r2SCAN predicts that hexagonal Sc3BiSb2 (P63/mmc) has a shear modulus of 40 GPa and a Young's modulus of 100 GPa.
r2SCAN gives the (10-1) surface of Hf5MoN6 (C2/m) a surface energy of 1.49 J/m².
r2SCAN+D4 with the gap of HSE06 gives orthorhombic germanium(II) sulfide (remark: the shortest wavelength that was tried) a shortest wavelength at which a waveguide's dispersion is anomalous of 1304 nm.
PBEsol predicts that tetragonal Fe2Pd (I4/mmm) has a phonon-limited resistivity at 300 K along the best direction of 4.24 μΩ cm, a mean spin polarisation of a current that phonons alone scatter of 94 %, a size of the mean spin polarisation of a current that phonons alone scatter of 94 % and a largest spin polarisation along any direction of a current that phonons alone scatter of 95 %.
r2SCAN predicts that a rhombohedral HfNb3O6(3-1-21) slab (R-3) has a surface energy of 1.30 J/m².
r2SCAN with independent particles and HSE06's gap gives orthorhombic LiLuTiO4 (Pnma) a Abbe number of 27.5.
r2SCAN+rVV10 predicts that AgGa3 (Pmm2) has a bulk modulus of 75 GPa.
anisotropic Eliashberg theory in r2SCAN gives ScMo2 (P63/mmc) a superconducting temperature by anisotropic Eliashberg theory in r2SCAN of 6.2 K.
r2SCAN predicts that AuGaO2 (R-3m) (temperature: 300, grain: 50) has a lattice thermal conductivity along c at 300 K by the Boltzmann equation in r2SCAN of 28.00 W/(m K) and a share of the lattice thermal conductivity in r2SCAN at 300 K that is left in grains of 50 nm of 46 %.
r2SCAN predicts that hexagonal TcAl2 (P6222) has a shear modulus of 76 GPa and a Young's modulus of 200 GPa.
r2SCAN predicts that cubic LiZr3N4 (Pm-3m) has a net magnetic moment of 0.00 μB per atom.
phonons at Γ and the response to a field (r2SCAN) gives sulvanite-type copper tantalum selenide (temperature: 900, bands: hse06, carriers: electrons, doping: 19) a static permittivity, as AMSET was given it of 6.8 and a polar phonon's effective energy of 31 meV.
r2SCAN+rVV10 gives monoclinic CdZn3Sb8O16 (P2) a net magnetic moment of 0.00 μB per atom.
r2SCAN+rVV10, harmonic gives B8 magnesium telluride (element: Te) a lowest optical phonon at Γ (negative if imaginary) by r2SCAN of 95 cm⁻¹, a highest phonon at Γ without the LO shift by r2SCAN of 311 cm⁻¹, a lowest phonon among the waves that double the cell (negative if imaginary) by r2SCAN of 53 cm⁻¹, a most imaginary phonon (negative, or 0 if there is none) by r2SCAN of 0 cm⁻¹, a top of the phonon spectrum by r2SCAN of 311 cm⁻¹ and a mean phonon frequency by r2SCAN of 140 cm⁻¹.
r2SCAN gives cubic LiPdGa2 (Fm-3m) a bulk modulus of 101 GPa.
the Boltzmann equation for a metal (r2SCAN, scaled by Ziman's formula, with PBEsol's spin-orbit correction) predicts that tetragonal Ta5VRe4 (P4/mmm) (spin-orbit: if heavy) has a phonon-limited resistivity at 77 K by Ziman's formula in r2SCAN, with any correction for spin-orbit coupling of 0.64 μΩ cm.